Calculated properties

formula  space group  case  method  result  measured
CdCo<sub>2</sub>F<sub>6</sub>  P-31m, no. 162  -  r2SCAN  length of lattice vector a 5.299 Å; c-axis length 4.706 Å  -
ilmenite-type ZnSiO3  R-3  Sn substituting for Si, 25% Sn  HSE06  length of lattice vector a 4.898 Å; c-axis length 13.87 Å; average distance from the dopant site to its 6 nearest neighbors 2.013 Å; lattice volume change on a per-atom basis 7.022 %  -
Hf<sub>4</sub>O  Pm-3m, no. 221  -  r2SCAN  length of lattice vector a 4.492 Å  -
Cd2Zn3SSe4  C2  Mg substituting for Zn (next to 1 S and 3 Se), 1 in 9  r2SCAN  length of lattice vector a 12.96 Å; b lattice parameter 5.828 Å; c-axis length 9.132 Å; average distance from the dopant site to its 4 nearest neighbors 2.531 Å; lattice volume change on a per-atom basis 0.994 %  -
Y<sub>2</sub>ZnMnO<sub>6</sub>  C2/m, no. 12  -  HSE06  length of lattice vector a 9.325 Å; b lattice parameter 5.312 Å; c-axis length 5.349 Å  -
Sr<sub>2</sub>GeAsSb  P-1, no. 2  gold incorporated on the germanium sublattice, 1/6 substitution  PBEsol  length of lattice vector a 4.422 Å; b lattice parameter 7.376 Å; c-axis length 9.749 Å; average distance from the dopant site to its nearest neighbor 2.491 Å; lattice volume change on a per-atom basis -0.517 %  -
InF<sub>3</sub>  R-3c, no. 167  -1.5% biaxial strain in the (0001) plane  PBEsol  length of lattice vector a 5.265 Å; c-axis length 14.68 Å  unstrained InF3 (VF3 type, R-3c): a = 5.419, c = 14.43 Å
BaYAu<sub>2</sub>  P4/mmm, no. 123  silver incorporated on the gold sublattice, 1/16 substitution  r2SCAN  length of lattice vector a 3.738 Å; c-axis length 7.741 Å; average distance from the dopant site to its 5 nearest neighbors 3.080 Å; lattice volume change on a per-atom basis 0.294 %  -
MgZr2Ir3  P4/mmm  Pt substituting for Ir (next to 6 Ir, 4 Mg and 4 Zr), 1 in 12  r2SCAN  length of lattice vector a 3.328 Å; c-axis length 9.254 Å; average distance from the dopant site to its 14 nearest neighbors 2.995 Å; lattice volume change on a per-atom basis 0.399 %  -
Na<sub>2</sub>SnF<sub>6</sub>  P4<sub>2</sub>/mnm, no. 136  -  r2SCAN  length of lattice vector a 5.023 Å; c-axis length 10.05 Å  a = 5.053, c = 10.122 Å (trirutile)
Sr<sub>3</sub>YRhO<sub>6</sub>  R-3c, no. 167  gadolinium incorporated on the yttrium sublattice, 1/4 substitution  PBEsol  length of lattice vector a 9.700 Å; c-axis length 11.27 Å; average distance from the dopant site to its 6 nearest neighbors 2.289 Å; lattice volume change on a per-atom basis 0.258 %  -
LaSnSe  P4/nmm, no. 129  -  r2SCAN  length of lattice vector a 4.222 Å; c-axis length 9.643 Å; mass density 6.503 g cm⁻³; mean nearest-neighbour distance 3.037 Å; minimum interatomic distance 2.985 Å  -
Rh<sub>3</sub>Cu  I4/mmm, no. 139  silver incorporated on the copper sublattice, dopant: Ag, 25%  r2SCAN  length of lattice vector a 3.788 Å; c-axis length 15.16 Å; average distance from the dopant site to its 12 nearest neighbors 2.711 Å; lattice volume change on a per-atom basis 2.376 %  -
Be<sub>3</sub>Zn<sub>4</sub>Te<sub>7</sub>  R3m, no. 160  bismuth incorporated on the tellurium sublattice (site 5 of 7), dopant: Bi, 14.3%  r2SCAN  length of lattice vector a 4.185 Å; c-axis length 72.99 Å; average distance from the dopant site to its 4 nearest neighbors 2.609 Å; lattice volume change on a per-atom basis 1.211 %  -
Nb<sub>6</sub>IrNi  Pm-3, no. 200  silver incorporated on the iridium sublattice, 1/4 substitution  r2SCAN  length of lattice vector a 5.120 Å; average distance from the dopant site to its 12 nearest neighbors 2.902 Å; lattice volume change on a per-atom basis 0.652 %  -
Ag2HgSiS3Se  Cm  -  r2SCAN  length of lattice vector a 8.053 Å; b lattice parameter 7.897 Å; c-axis length 7.033 Å  -
Ca<sub>2</sub>NH  R-3m, no. 166  -  r2SCAN  length of lattice vector a 3.557 Å; c-axis length 17.48 Å  -
Ge7Si  P21/m  As substituting for Si, 1 in 6  r2SCAN  length of lattice vector a 9.484 Å; b lattice parameter 4.014 Å; c-axis length 9.478 Å; average distance from the dopant site to its 4 nearest neighbors 2.489 Å; lattice volume change on a per-atom basis 0.535 %  -
HfZrMoZn  P4mm  -  r2SCAN  length of lattice vector a 3.389 Å; c-axis length 6.409 Å; mass density 9.725 g cm⁻³; mean nearest-neighbour distance 2.861 Å; minimum interatomic distance 2.844 Å  -
Nb<sub>8</sub>Pt  Fmmm, no. 69  -  r2SCAN  length of lattice vector a 4.635 Å; b lattice parameter 9.864 Å; c-axis length 13.84 Å; mass density 9.849 g cm⁻³; mean nearest-neighbour distance 2.809 Å; mean separation ⟨d⟩ between platinum and its 8 closest neighbors 2.831 Å  -
Hf<sub>3</sub>ZrTaS<sub>10</sub>  P3m1, no. 156  -  r2SCAN+D3(BJ)  length of lattice vector a 3.585 Å; c-axis length 29.36 Å  -
InSb-IV  Cmcm  Na substituting for In (site 1 of 2), 1 in 12  PBEsol  length of lattice vector a 6.001 Å; b lattice parameter 6.109 Å; c-axis length 18.15 Å; average distance from the dopant site to its 8 nearest neighbors 3.266 Å; lattice volume change on a per-atom basis 1.790 %  -
KNaWO<sub>2</sub>F<sub>4</sub>  P4/nmm, no. 129  -  PBEsol  length of lattice vector a 6.014 Å; c-axis length 8.306 Å  -
Hf<sub>4</sub>TiSSe<sub>9</sub>  Cm, no. 8  -  HSE06+D3  length of lattice vector a 22.78 Å; b lattice parameter 3.692 Å; c-axis length 8.995 Å; mass density 6.758 g cm⁻³; mean nearest-neighbour distance 2.596 Å; β angle of the conventional unit cell 102.2 deg  -